Relaxed structures from a DFT study of C on Si's site at the C core of the basal 90° Shockley partial in SiC (P63mc)

They can include metastable forms and reference structures, such as a clean host or a free molecule. Learned potentials proposed many of the starting structures, and made any amorphous part.

The defect in the dipole's cell (C449Si447, charge -2), relaxed in r2SCAN:
896
Lattice="19.5527 -20.1928 -1.5565 17.7566 20.1928 1.5522 0 0 12.3107" pbc="T T T"
Si 9.063 -2.117 -0.073
C 17.579 -17.964 -0.015
Si 19.374 -17.341 -0.012
C 19.454 -15.447 -0.012
Si 15.939 -14.798 -0.011
Si 21.246 -14.822 -0.014
C 15.969 -12.909 -0.011
C 21.283 -12.917 -0.015
Si 14.205 -12.279 -0.01
Si 19.513 -12.288 -0.012
Si 24.853 -12.3 -0.022
C 14.205 -10.409 -0.009
C 19.52 -10.395 -0.011
C 24.863 -10.386 -0.015
Si 12.428 -9.797 -0.009
Si 17.742 -9.767 -0.01
Si 23.083 -9.75 -0.013
Si 28.433 -9.754 -0.017
C 12.415 -7.93 -0.012
C 17.721 -7.875 -0.008
C 23.075 -7.838 -0.01
C 28.443 -7.822 -0.009
Si 8.887 -7.351 -0.024
Si 14.173 -7.295 -0.008
Si 19.488 -7.24 -0.009
Si 24.858 -7.193 -0.009
Si 30.237 -7.201 -0.017
C 8.895 -5.516 -0.04
C 14.139 -5.426 -0.006
C 19.436 -5.35 -0.008
C 24.829 -5.28 -0.004
C 30.263 -5.283 -0.021
Si 10.632 -4.864 -0.017
Si 5.424 -4.804 -0.009
Si 15.873 -4.753 -0.006
Si 21.199 -4.704 -0.009
Si 32.086 -4.687 -0.011
Si 26.619 -4.614 0.031
C 10.678 -3.037 -0.009
C 5.505 -2.918 0.004
C 15.776 -2.862 0.001
C 21.083 -2.809 -0.012
C 32.167 -2.781 -0.016
Si 13.98 -2.267 -0.002
Si 3.814 -2.23 0.019
Si 19.259 -2.197 -0.007
Si 24.638 -2.113 0.012
Si 30.379 -2.106 -0.029
C 13.696 -0.382 0.031
C 19.043 -0.313 -0.004
C 36.017 -0.302 -0.006
Si 11.826 0.188 0.031
C 26.563 -2.68 0.092
C 4.083 -0.34 0.064
Si 5.999 0.252 0.106
Si 27.166 0.537 0.372
C 8.072 -3.09 1.42
C 9.461 -0.753 1.433
Si 25.073 0.535 1.404
C 20.231 -17.977 1.53
C 22.118 -15.459 1.526
C 16.805 -15.434 1.527
Si 18.586 -14.809 1.526
Si 23.922 -14.843 1.517
C 13.324 -12.888 1.53
C 18.623 -12.913 1.526
C 23.952 -12.927 1.52
Si 16.857 -12.284 1.527
Si 22.179 -12.291 1.524
C 11.549 -10.419 1.532
C 16.86 -10.402 1.528
C 22.189 -10.388 1.526
C 27.538 -10.394 1.523
Si 9.772 -9.812 1.531
Si 15.084 -9.783 1.53
Si 20.408 -9.76 1.528
Si 25.76 -9.746 1.524
C 9.766 -7.954 1.524
C 15.066 -7.904 1.531
C 20.391 -7.86 1.53
C 25.762 -7.822 1.529
Si 11.529 -7.332 1.528
Si 16.823 -7.26 1.531
Si 22.166 -7.222 1.529
Si 27.55 -7.182 1.534
C 6.253 -5.476 1.529
C 11.514 -5.478 1.529
C 16.774 -5.376 1.533
C 22.118 -5.327 1.531
C 27.558 -5.261 1.547
Si 8.028 -4.895 1.476
Si 13.25 -4.813 1.532
Si 18.524 -4.726 1.532
Si 23.89 -4.672 1.533
Si 29.387 -4.652 1.533
C 2.898 -2.867 1.547
C 13.202 -2.933 1.546
C 18.41 -2.833 1.533
C 23.773 -2.778 1.535
C 29.456 -2.755 1.533
Si 6.422 -2.366 1.545
Si 11.432 -2.404 1.523
Si 16.601 -2.219 1.539
Si 21.933 -2.173 1.532
Si 33.124 -2.172 1.527
C 1.358 -0.313 1.547
C 16.362 -0.335 1.55
C 21.685 -0.291 1.529
C 33.364 -0.28 1.5
Si 19.881 0.328 1.537
Si 35.168 0.337 1.523
Si 29.927 0.395 1.524
C 3.352 2.201 1.546
C 14.358 2.169 1.543
C 19.715 2.22 1.539
C 8.865 2.277 1.469
Si 10.624 2.713 1.517
Si 5.188 2.802 1.536
Si 16.127 2.814 1.54
Si 21.458 2.865 1.539
Si 31.858 2.892 1.544
C 5.245 4.71 1.532
C 10.68 4.667 1.531
C 16.054 4.708 1.54
C 21.389 4.749 1.545
C 31.919 4.777 1.544
Si 7.058 5.324 1.506
Si 12.443 5.31 1.536
Si 17.823 5.352 1.541
C 12.441 7.232 1.539
C 17.792 7.249 1.544
C 7.072 7.253 1.525
C 28.423 7.317 1.546
Si 10.65 7.857 1.535
Si 16.004 7.866 1.542
Si 21.337 7.887 1.547
C 10.657 9.782 1.541
C 16.005 9.764 1.544
C 21.327 9.763 1.546
C 26.643 9.77 1.545
Si 14.228 10.403 1.544
Si 19.558 10.398 1.546
Si 24.867 10.384 1.546
C 24.868 12.245 1.544
C 14.254 12.312 1.547
C 19.575 12.288 1.548
Si 16.045 12.932 1.548
Si 21.353 12.904 1.548
Si 27.662 -2.09 1.607
C 10.939 -0.549 1.598
Si 3.178 0.307 1.556
Si 14.516 0.275 1.565
C 30.081 2.287 1.559
C 24.906 2.386 1.552
Si 26.658 2.99 1.603
C 26.661 4.844 1.576
Si 23.14 5.404 1.553
Si 28.422 5.455 1.55
C 23.114 7.281 1.55
Si 26.648 7.914 1.552
C 16.102 14.826 1.551
C 21.397 14.783 1.551
Si 17.902 15.453 1.552
C 18.014 17.349 1.557
Si 16.267 17.996 1.553
C 6.849 -0.518 1.738
C 28.155 -0.237 1.737
C 8.397 -0.464 2.366
Si 8.851 -2.483 2.928
Si 7.941 2.778 2.949
C 8.885 -5.503 3.046
Si 24.68 -2.117 3.044
C 24.405 -0.235 3
C 30.821 -0.247 3.015
Si 22.546 0.361 3.047
C 17.575 -17.964 3.065
Si 19.37 -17.341 3.066
C 19.451 -15.447 3.065
Si 15.949 -14.784 3.067
Si 21.243 -14.821 3.063
C 15.976 -12.901 3.068
C 21.281 -12.916 3.063
Si 14.207 -12.282 3.07
Si 19.511 -12.288 3.066
Si 24.851 -12.298 3.059
C 14.206 -10.412 3.07
C 19.519 -10.395 3.067
C 24.863 -10.385 3.063
Si 12.43 -9.801 3.069
Si 17.741 -9.769 3.068
Si 28.433 -9.752 3.064
Si 23.083 -9.75 3.065
C 12.419 -7.937 3.066
C 17.72 -7.877 3.07
C 23.075 -7.838 3.068
C 28.443 -7.821 3.074
Si 8.885 -7.351 3.062
Si 14.174 -7.294 3.069
Si 19.487 -7.241 3.069
Si 24.858 -7.194 3.068
Si 30.237 -7.201 3.076
C 14.139 -5.423 3.071
C 19.435 -5.352 3.071
C 24.831 -5.283 3.069
C 30.265 -5.283 3.085
Si 10.633 -4.876 3.065
Si 5.424 -4.813 3.073
Si 15.873 -4.751 3.072
Si 21.197 -4.706 3.069
Si 32.093 -4.694 3.075
Si 26.622 -4.616 3.075
C 10.615 -3.004 3.071
C 5.509 -2.935 3.085
C 15.772 -2.858 3.078
C 21.077 -2.814 3.069
C 32.187 -2.799 3.079
C 26.571 -2.683 3.078
Si 13.974 -2.259 3.084
Si 3.806 -2.243 3.082
Si 19.257 -2.198 3.071
Si 30.416 -2.11 3.07
C 13.638 -0.38 3.11
C 4.008 -0.344 3.092
C 19.032 -0.315 3.067
C 36.006 -0.3 3.072
Si 0.515 0.323 3.087
Si 5.819 0.252 3.116
Si 17.223 0.309 3.074
Si 32.567 0.36 3.052
C 11.624 2.104 3.071
C 6.062 2.151 3.063
C 17.057 2.202 3.075
C 22.347 2.247 3.08
C 32.71 2.254 3.077
C 27.523 2.376 3.15
Si 2.491 2.834 3.087
Si 13.412 2.769 3.076
Si 18.81 2.841 3.075
Si 24.064 2.93 3.101
Si 34.487 2.87 3.076
Si 29.275 2.997 3.094
C 7.928 4.706 3.055
C 13.361 4.676 3.076
C 18.731 4.729 3.079
C 24.025 4.8 3.102
C 29.297 4.848 3.085
Si 9.745 5.287 3.057
Si 15.138 5.328 3.079
Si 20.49 5.373 3.083
Si 25.777 5.444 3.11
Si 31.068 5.433 3.083
C 9.754 7.226 3.075
C 15.116 7.236 3.082
C 20.458 7.261 3.085
C 25.766 7.307 3.095
Si 7.974 7.873 3.07
Si 13.326 7.861 3.079
Si 18.677 7.877 3.083
Si 23.99 7.903 3.09
Si 29.308 7.914 3.086
C 13.331 9.772 3.083
C 18.671 9.765 3.084
C 23.982 9.766 3.086
Si 11.552 10.423 3.08
Si 16.898 10.399 3.083
Si 22.209 10.389 3.085
C 16.922 12.299 3.086
C 22.215 12.264 3.086
C 11.571 12.35 3.085
Si 18.705 12.921 3.087
Si 23.99 12.863 3.082
Si 13.37 12.954 3.085
C 18.76 14.81 3.091
C 13.416 14.855 3.086
Si 20.551 15.433 3.09
Si 15.229 15.469 3.089
C 15.334 17.368 3.089
Si 18.926 17.983 3.097
Si 11.718 0.204 3.165
Si 27.874 0.564 3.444
Si 8.392 0.237 4.251
C 8.081 -3.006 4.541
Si 29.97 0.539 4.473
C 8.789 2.11 4.497
C 20.231 -17.976 4.604
Si 22.042 -17.358 4.605
C 22.116 -15.459 4.601
C 16.803 -15.436 4.606
Si 18.585 -14.811 4.606
Si 23.919 -14.843 4.594
C 13.321 -12.895 4.609
C 18.622 -12.914 4.605
C 23.949 -12.928 4.596
Si 16.857 -12.284 4.607
Si 22.178 -12.292 4.601
C 11.549 -10.418 4.609
C 16.86 -10.402 4.608
C 22.189 -10.389 4.604
C 27.539 -10.394 4.601
Si 9.771 -9.811 4.61
Si 15.084 -9.78 4.609
Si 20.409 -9.759 4.606
Si 25.76 -9.745 4.603
C 9.767 -7.953 4.603
C 15.065 -7.9 4.61
C 20.393 -7.858 4.607
C 25.761 -7.82 4.608
Si 11.532 -7.337 4.604
Si 16.823 -7.259 4.609
Si 22.169 -7.219 4.607
Si 27.545 -7.172 4.613
C 6.266 -5.462 4.609
C 11.518 -5.482 4.6
C 16.774 -5.375 4.61
C 22.125 -5.321 4.608
C 27.535 -5.237 4.625
Si 8.034 -4.873 4.583
Si 13.252 -4.81 4.61
Si 18.524 -4.726 4.609
Si 23.902 -4.665 4.606
Si 29.341 -4.6 4.609
C 2.904 -2.861 4.625
C 13.191 -2.931 4.616
C 18.41 -2.834 4.611
C 23.808 -2.762 4.598
C 29.339 -2.626 4.606
Si 11.421 -2.384 4.634
Si 6.401 -2.289 4.613
Si 16.606 -2.219 4.614
Si 21.946 -2.17 4.601
Si 33.135 -2.173 4.609
C 1.37 -0.313 4.63
C 16.383 -0.334 4.61
C 21.686 -0.291 4.576
C 33.365 -0.281 4.606
Si 3.198 0.303 4.649
Si 14.555 0.281 4.615
Si 19.881 0.328 4.595
Si 35.167 0.337 4.615
Si 25.113 0.388 4.599
C 3.365 2.196 4.628
C 14.379 2.176 4.608
C 19.711 2.22 4.612
C 24.952 2.285 4.633
C 30.139 2.389 4.622
Si 10.663 2.688 4.586
Si 5.205 2.794 4.615
Si 16.141 2.819 4.612
Si 21.452 2.865 4.616
Si 31.891 2.934 4.618
C 10.647 4.629 4.606
C 5.249 4.705 4.614
C 16.062 4.711 4.616
C 21.386 4.75 4.621
C 31.939 4.805 4.62
Si 7.055 5.327 4.593
Si 12.439 5.295 4.611
Si 17.828 5.354 4.619
Si 23.134 5.416 4.629
Si 28.422 5.445 4.634
C 12.432 7.221 4.616
C 7.071 7.254 4.612
C 17.794 7.251 4.622
C 23.111 7.289 4.628
C 28.423 7.31 4.627
Si 10.648 7.861 4.612
Si 16.007 7.869 4.619
Si 21.335 7.89 4.625
Si 26.648 7.912 4.632
C 10.657 9.783 4.619
C 16.006 9.766 4.622
C 21.326 9.765 4.625
C 26.643 9.768 4.625
Si 14.229 10.407 4.621
Si 19.557 10.398 4.624
Si 24.867 10.382 4.625
C 24.867 12.246 4.622
C 14.254 12.315 4.624
C 19.574 12.287 4.626
Si 16.045 12.933 4.625
Si 21.352 12.902 4.625
C 16.102 14.827 4.627
C 21.397 14.781 4.629
Si 17.902 15.454 4.63
C 18.012 17.352 4.634
Si 16.263 17.996 4.63
Si 27.379 -2.061 4.674
C 6.638 -0.392 4.652
Si 26.664 2.972 4.677
C 26.658 4.831 4.652
C 11.015 -0.551 4.822
C 26.889 -0.231 4.799
C 9.496 -0.548 5.497
Si 8.985 -2.375 6.031
C 17.58 -17.965 6.14
Si 19.374 -17.343 6.144
C 19.453 -15.448 6.143
Si 15.939 -14.798 6.144
Si 21.244 -14.823 6.142
C 15.969 -12.909 6.145
C 21.281 -12.918 6.141
Si 14.205 -12.28 6.146
Si 19.512 -12.288 6.143
Si 24.852 -12.303 6.134
C 14.205 -10.41 6.147
C 19.52 -10.395 6.144
C 24.864 -10.388 6.141
Si 12.429 -9.798 6.149
Si 17.742 -9.767 6.146
Si 23.083 -9.751 6.143
Si 28.434 -9.751 6.14
C 12.417 -7.932 6.147
C 17.722 -7.876 6.147
C 23.076 -7.839 6.146
C 28.444 -7.821 6.147
Si 8.885 -7.343 6.141
Si 14.172 -7.289 6.149
Si 19.489 -7.24 6.146
Si 24.858 -7.193 6.147
Si 30.237 -7.2 6.139
C 8.894 -5.496 6.125
C 19.438 -5.351 6.147
C 30.264 -5.282 6.135
Si 5.429 -4.799 6.148
Si 21.2 -4.704 6.146
Si 32.086 -4.686 6.145
C 5.517 -2.918 6.147
C 21.085 -2.809 6.142
C 32.167 -2.781 6.139
Si 19.263 -2.197 6.146
Si 30.379 -2.106 6.127
C 19.049 -0.313 6.143
C 24.226 -0.259 6.103
C 36.019 -0.302 6.147
C 30.645 -0.215 6.08
Si 22.48 0.352 6.128
Si 32.501 0.371 6.125
C 11.681 2.12 6.13
Si 7.953 2.739 6.082
Si 13.451 2.79 6.143
C 7.95 4.667 6.124
Si 9.753 5.289 6.141
Si 7.974 7.877 6.148
C 14.136 -5.416 6.152
C 24.829 -5.28 6.152
Si 10.65 -4.891 6.151
Si 15.875 -4.752 6.15
Si 26.619 -4.613 6.186
C 10.666 -3.063 6.153
C 15.779 -2.862 6.153
C 26.563 -2.679 6.247
Si 13.989 -2.259 6.159
Si 3.816 -2.232 6.167
Si 24.638 -2.113 6.167
C 13.779 -0.372 6.17
C 4.059 -0.338 6.202
Si 11.977 0.221 6.208
Si 0.513 0.324 6.161
Si 5.933 0.253 6.241
Si 17.23 0.31 6.151
C 6.096 2.155 6.168
C 17.058 2.203 6.154
C 22.337 2.246 6.151
C 32.698 2.256 6.155
C 27.51 2.353 6.229
Si 18.812 2.84 6.155
Si 24.058 2.934 6.155
Si 29.265 2.945 6.177
Si 34.483 2.866 6.157
C 13.375 4.689 6.151
C 18.733 4.729 6.158
C 24.022 4.801 6.161
C 29.29 4.816 6.171
Si 15.149 5.336 6.154
Si 20.492 5.373 6.161
Si 25.777 5.441 6.184
Si 31.061 5.422 6.161
C 9.755 7.223 6.15
C 15.12 7.241 6.158
C 20.459 7.261 6.164
C 25.766 7.306 6.172
Si 13.329 7.861 6.154
Si 18.678 7.879 6.161
Si 23.99 7.903 6.168
Si 29.308 7.916 6.163
C 13.333 9.77 6.158
C 18.671 9.766 6.163
C 23.982 9.767 6.165
Si 11.555 10.419 6.158
Si 16.898 10.4 6.162
Si 22.212 10.393 6.164
C 11.577 12.339 6.163
C 16.922 12.3 6.164
C 22.22 12.27 6.164
Si 18.706 12.922 6.165
Si 23.997 12.87 6.162
Si 13.373 12.951 6.165
C 18.762 14.812 6.168
C 13.422 14.852 6.168
Si 20.553 15.436 6.169
Si 15.232 15.468 6.168
C 15.341 17.366 6.17
Si 18.929 17.983 6.175
Si 27.165 0.537 6.528
Si 9.393 0.227 7.324
C 8.131 -2.968 7.609
Si 25.072 0.535 7.559
C 8.974 2.131 7.557
C 20.233 -17.978 7.685
C 22.117 -15.462 7.68
C 16.805 -15.434 7.682
Si 18.585 -14.809 7.681
Si 23.921 -14.847 7.674
C 13.323 -12.887 7.686
C 18.622 -12.913 7.682
C 23.95 -12.93 7.674
Si 16.857 -12.284 7.683
Si 22.179 -12.293 7.679
C 11.547 -10.416 7.688
C 16.86 -10.402 7.684
C 22.19 -10.389 7.682
C 27.54 -10.395 7.676
Si 9.77 -9.805 7.689
Si 15.084 -9.782 7.685
Si 20.408 -9.761 7.683
Si 25.76 -9.747 7.68
C 9.765 -7.944 7.683
C 15.067 -7.902 7.685
C 20.391 -7.86 7.685
C 25.762 -7.823 7.684
Si 11.531 -7.33 7.69
Si 16.824 -7.26 7.686
Si 22.166 -7.222 7.685
Si 27.55 -7.182 7.69
C 11.516 -5.48 7.692
C 6.276 -5.438 7.686
C 16.777 -5.376 7.687
C 22.118 -5.327 7.686
C 27.558 -5.261 7.702
Si 8.056 -4.816 7.657
Si 13.242 -4.793 7.69
Si 18.527 -4.727 7.686
Si 23.89 -4.672 7.689
Si 29.387 -4.652 7.688
C 2.905 -2.864 7.7
C 13.179 -2.904 7.694
C 18.417 -2.835 7.685
C 23.773 -2.778 7.69
C 29.456 -2.755 7.689
Si 6.417 -2.343 7.699
Si 11.395 -2.327 7.696
Si 16.614 -2.219 7.691
Si 21.933 -2.173 7.687
Si 33.125 -2.172 7.683
C 11.146 -0.429 7.726
C 1.354 -0.314 7.701
C 16.402 -0.334 7.697
C 21.683 -0.291 7.684
C 33.366 -0.28 7.656
Si 3.169 0.305 7.713
Si 14.587 0.282 7.715
Si 19.878 0.328 7.692
Si 35.17 0.336 7.678
Si 29.927 0.395 7.68
C 3.355 2.199 7.7
C 14.378 2.178 7.695
C 19.713 2.22 7.695
C 30.081 2.287 7.714
C 24.905 2.386 7.707
Si 5.19 2.801 7.691
Si 10.752 2.766 7.663
Si 16.141 2.821 7.695
Si 21.457 2.865 7.695
Si 31.858 2.892 7.699
C 5.246 4.708 7.686
C 10.686 4.674 7.682
C 16.061 4.714 7.695
C 21.388 4.749 7.701
C 26.66 4.844 7.732
C 31.919 4.777 7.699
Si 7.057 5.316 7.664
Si 12.463 5.319 7.692
Si 17.828 5.355 7.697
Si 23.139 5.404 7.709
Si 28.422 5.456 7.706
C 7.074 7.244 7.681
C 12.442 7.233 7.694
C 17.794 7.251 7.699
C 23.114 7.281 7.707
C 28.423 7.318 7.702
Si 10.65 7.858 7.692
Si 16.008 7.87 7.698
Si 21.338 7.889 7.703
Si 26.647 7.915 7.709
C 10.658 9.781 7.697
C 16.006 9.767 7.7
C 21.329 9.767 7.703
C 26.642 9.772 7.703
Si 14.229 10.404 7.7
Si 19.559 10.399 7.702
Si 24.867 10.388 7.704
C 14.254 12.312 7.703
C 19.577 12.29 7.704
C 24.869 12.253 7.701
Si 16.045 12.932 7.704
Si 21.356 12.907 7.704
C 16.103 14.827 7.706
C 21.402 14.786 7.705
Si 17.903 15.454 7.708
C 18.014 17.35 7.712
Si 16.268 17.996 7.708
Si 27.662 -2.09 7.763
C 6.693 -0.487 7.845
Si 26.657 2.99 7.759
C 28.155 -0.237 7.892
C 8.156 -0.432 8.512
Si 7.946 2.727 9.136
C 17.576 -17.964 9.22
Si 19.371 -17.341 9.222
C 19.452 -15.447 9.22
Si 15.949 -14.784 9.222
Si 21.243 -14.821 9.219
C 15.976 -12.901 9.223
C 21.281 -12.917 9.218
Si 14.207 -12.281 9.226
Si 19.512 -12.288 9.221
Si 24.854 -12.302 9.21
C 14.206 -10.411 9.225
C 19.52 -10.395 9.222
C 24.864 -10.387 9.218
Si 12.43 -9.798 9.226
Si 17.741 -9.769 9.224
Si 23.084 -9.751 9.221
Si 28.433 -9.753 9.219
C 12.42 -7.934 9.224
C 17.721 -7.877 9.225
C 23.075 -7.839 9.223
C 28.443 -7.821 9.229
Si 8.882 -7.322 9.219
Si 14.174 -7.291 9.222
Si 19.488 -7.241 9.224
Si 24.858 -7.194 9.223
Si 30.237 -7.201 9.231
C 8.882 -5.47 9.209
C 14.141 -5.421 9.22
C 19.435 -5.352 9.226
C 24.831 -5.283 9.224
C 30.265 -5.283 9.24
Si 5.43 -4.8 9.236
Si 10.623 -4.831 9.215
Si 15.875 -4.751 9.225
Si 21.197 -4.706 9.225
Si 32.093 -4.694 9.23
Si 26.622 -4.616 9.231
C 10.617 -2.981 9.213
C 5.517 -2.926 9.243
C 15.785 -2.86 9.226
C 21.078 -2.814 9.225
C 32.187 -2.799 9.234
C 26.571 -2.684 9.234
Si 13.992 -2.257 9.235
Si 3.81 -2.24 9.242
Si 19.258 -2.199 9.228
Si 24.679 -2.117 9.199
Si 30.417 -2.11 9.226
C 19.034 -0.316 9.228
C 36.008 -0.301 9.229
C 24.403 -0.235 9.156
C 30.822 -0.247 9.17
Si 0.517 0.322 9.246
Si 17.227 0.308 9.24
Si 22.544 0.361 9.203
Si 32.568 0.36 9.207
C 6.068 2.144 9.216
C 11.663 2.121 9.226
C 17.055 2.202 9.236
C 22.346 2.247 9.236
C 32.71 2.254 9.232
Si 2.494 2.831 9.244
Si 13.438 2.783 9.238
Si 18.809 2.841 9.234
Si 34.487 2.869 9.231
Si 29.274 2.997 9.249
C 7.949 4.659 9.18
C 13.372 4.685 9.233
C 18.732 4.729 9.236
C 29.297 4.848 9.24
Si 9.754 5.281 9.221
Si 15.146 5.334 9.236
Si 20.491 5.373 9.239
Si 31.068 5.433 9.238
C 9.755 7.218 9.229
C 15.118 7.24 9.237
C 20.458 7.262 9.241
Si 7.975 7.873 9.223
Si 13.328 7.861 9.238
Si 18.678 7.879 9.239
Si 23.99 7.906 9.246
Si 29.307 7.916 9.242
C 13.331 9.771 9.239
C 18.672 9.766 9.24
C 23.983 9.77 9.242
Si 11.553 10.423 9.237
Si 16.898 10.4 9.24
Si 22.214 10.398 9.242
C 11.571 12.35 9.24
C 16.923 12.3 9.242
C 22.225 12.277 9.242
Si 18.707 12.923 9.243
Si 24.002 12.888 9.241
Si 13.37 12.954 9.24
C 18.763 14.812 9.245
C 13.417 14.855 9.241
Si 20.555 15.435 9.247
Si 15.23 15.47 9.244
C 15.335 17.368 9.245
Si 8.902 -2.175 9.284
C 13.747 -0.37 9.254
C 3.976 -0.343 9.262
Si 5.777 0.246 9.285
Si 11.9 0.212 9.275
C 27.523 2.376 9.305
Si 24.063 2.929 9.257
C 24.024 4.799 9.258
Si 25.777 5.444 9.265
C 25.766 7.308 9.251
Si 18.929 17.983 9.251
Si 27.874 0.564 9.599
Si 8.363 0.242 10.318
Si 29.971 0.539 10.628
Si 23.923 -14.844 10.748
C 23.952 -12.928 10.749
C 21.685 -0.292 10.735
C 8.791 2.097 10.677
Si 7.061 5.313 10.741
C 20.231 -17.976 10.76
Si 22.043 -17.357 10.761
C 22.117 -15.458 10.755
C 16.803 -15.436 10.761
Si 18.585 -14.81 10.761
C 13.321 -12.895 10.764
C 18.622 -12.913 10.76
Si 16.857 -12.284 10.763
Si 22.18 -12.292 10.756
C 11.549 -10.418 10.764
C 16.86 -10.402 10.763
C 22.189 -10.389 10.759
C 27.538 -10.397 10.754
Si 9.772 -9.808 10.761
Si 15.084 -9.78 10.763
Si 20.409 -9.759 10.761
Si 25.76 -9.746 10.757
C 9.768 -7.951 10.751
C 15.065 -7.901 10.762
C 20.393 -7.858 10.763
C 25.761 -7.821 10.763
Si 11.528 -7.322 10.756
Si 16.823 -7.259 10.764
Si 22.169 -7.219 10.762
Si 27.545 -7.173 10.768
C 6.266 -5.46 10.768
C 11.514 -5.466 10.751
C 16.774 -5.376 10.765
C 22.125 -5.321 10.763
C 27.535 -5.237 10.781
Si 8.033 -4.821 10.755
Si 13.256 -4.812 10.761
Si 18.524 -4.727 10.765
Si 23.902 -4.665 10.762
Si 29.341 -4.601 10.765
C 8.07 -2.99 10.769
C 13.223 -2.95 10.764
C 2.905 -2.861 10.783
C 18.41 -2.835 10.767
C 23.807 -2.762 10.754
C 29.339 -2.626 10.761
Si 11.453 -2.384 10.757
Si 6.417 -2.294 10.787
Si 16.605 -2.221 10.771
Si 21.944 -2.171 10.757
Si 33.135 -2.173 10.765
Si 27.379 -2.061 10.829
C 11.141 -0.554 10.807
C 6.63 -0.394 10.819
C 1.369 -0.314 10.796
C 16.382 -0.336 10.783
C 33.365 -0.281 10.762
Si 3.199 0.302 10.821
Si 14.552 0.278 10.798
Si 19.879 0.327 10.756
Si 35.167 0.337 10.771
Si 25.113 0.388 10.755
C 3.367 2.195 10.784
C 14.372 2.174 10.781
C 19.71 2.22 10.771
C 24.952 2.285 10.788
C 30.139 2.389 10.777
Si 10.658 2.665 10.755
Si 5.21 2.786 10.781
Si 16.136 2.817 10.777
Si 21.451 2.865 10.772
Si 31.891 2.935 10.773
Si 26.664 2.972 10.832
C 10.647 4.618 10.763
C 5.251 4.699 10.765
C 16.06 4.71 10.774
C 21.386 4.75 10.777
C 26.658 4.831 10.807
C 31.939 4.806 10.775
Si 12.436 5.289 10.771
Si 17.827 5.353 10.776
Si 23.133 5.417 10.784
Si 28.422 5.445 10.789
C 7.073 7.246 10.752
C 12.431 7.218 10.772
C 17.794 7.25 10.777
C 23.11 7.289 10.783
C 28.422 7.311 10.782
Si 10.647 7.857 10.771
Si 16.007 7.868 10.777
Si 21.335 7.892 10.78
Si 26.648 7.914 10.787
C 10.657 9.781 10.773
C 16.006 9.766 10.778
C 21.327 9.768 10.779
C 26.642 9.77 10.779
Si 14.229 10.406 10.777
Si 19.558 10.4 10.779
Si 24.869 10.391 10.78
C 14.254 12.315 10.779
C 19.576 12.289 10.781
C 24.87 12.257 10.778
Si 16.045 12.933 10.78
Si 21.355 12.907 10.782
C 16.102 14.828 10.782
C 21.401 14.786 10.784
Si 17.903 15.455 10.785
C 18.015 17.353 10.789
Si 16.265 17.996 10.786
C 9.64 -0.863 10.871
C 26.89 -0.231 10.954
C 30.644 -0.215 12.235
C 24.227 -0.259 12.258
Si 0.511 0.324 12.321
Si 17.219 0.307 12.319
Si 22.481 0.352 12.284
Si 32.501 0.371 12.28
C 11.629 2.091 12.312
C 6.09 2.151 12.331
C 17.054 2.201 12.315
C 22.338 2.246 12.306
C 32.698 2.256 12.31
Si 7.957 2.727 12.296
Si 13.41 2.77 12.313
Si 18.809 2.839 12.312
Si 24.058 2.934 12.31
Si 29.266 2.945 12.332
Si 34.483 2.867 12.312
C 7.935 4.685 12.263
C 13.361 4.676 12.31
C 18.731 4.727 12.315
C 24.022 4.801 12.316
C 29.29 4.816 12.326
Si 9.744 5.278 12.304
Si 15.138 5.327 12.311
Si 20.49 5.372 12.317
Si 25.777 5.441 12.339
Si 31.061 5.422 12.316
C 9.755 7.221 12.305
C 15.116 7.236 12.313
C 20.458 7.261 12.318
C 25.765 7.306 12.327
Si 7.975 7.87 12.299
Si 13.327 7.858 12.311
Si 18.677 7.877 12.317
Si 23.99 7.904 12.322
Si 29.308 7.917 12.318
C 13.333 9.769 12.313
C 18.671 9.765 12.317
C 23.983 9.768 12.318
Si 11.554 10.418 12.314
Si 16.898 10.4 12.317
Si 22.212 10.394 12.319
C 11.577 12.339 12.318
C 16.922 12.299 12.319
C 22.22 12.27 12.32
Si 18.706 12.922 12.32
Si 23.997 12.877 12.319
Si 13.372 12.951 12.32
C 18.762 14.812 12.323
C 13.422 14.851 12.323
Si 20.554 15.437 12.325
Si 15.233 15.468 12.323
C 15.342 17.366 12.325
Si 18.93 17.983 12.333
C 27.511 2.353 12.384
